Simulation summary

r2SCAN gives Ba2SrTi3O9 (Cmmm) (-1.2% uniaxial strain along [100]) a strain energy of 1.853 meV/atom and a tension-positive uniaxial stress of -3.697 GPa.

PET-OMAD-S (machine-learned potential) gives rock-salt RbBr (Fm-3m) (uniaxially strained by -1% along [001]) a strain energy of 0.381 meV/atom and a tension-positive uniaxial stress of -0.323 GPa.

PET-MAD-S 1.6 (machine-learned potential) predicts that trigonal Ga2NP (P3m1) (+2.4% uniaxial deformation along [0001], cell otherwise fixed) has a strain energy of 7.157 meV/atom and a tension-positive uniaxial stress of 5.894 GPa.

PET-OMat-S (machine-learned potential) gives Ru11Rh (Amm2) (+1.2% biaxial strain in the (010) plane) a strain energy of 7.861 meV/atom and an average in-plane normal stress (+ tensile, − compressive) of 7.357 GPa.